Calculated properties

- tetragonal FeGaAl (100) surface (No. 107), 12.1 Å film: LDA computed electronic band gap 0.0 eV
- Sc₃GeS₂, thin (001)-oriented layer, about 11 Å thick ({110} on the underlying cubic axes), with Y for the outermost Sc: LDA DOS near E_F (about ±0.2 eV) 0.423 states/eV per atom
- BaPd2Ge (P63/mmc): r2SCAN heat of formation -0.7 eV atom⁻¹
- tetragonal HfNi₆Sb (No. 123), neutral Sb-site vacancy (V_Sb), 32-atom cell: r2SCAN DOS near E_F (about ±0.4 eV) 0.783 states/eV per atom
- NaLa2TlTe4 (P2/m), neutral Cu interstitial, 32-atom cell: r2SCAN maximum host-atom displacement 0.406 Å
- Tl2SeBr6 (I4/m): HSE06 computed largest energy gap near the Fermi level 2.478 eV, computed electronic gap between occupied and empty levels 2.478 eV
- monoclinic TaV₃CrRh (No. 6): OFR2 DOS near E_F (about ±0.4 eV) 0.748 states/eV per atom
- YScO3 (Pnma), Co substituting for Sc, 1 in 8: PBEsol substitution energy E_sub 6.8 eV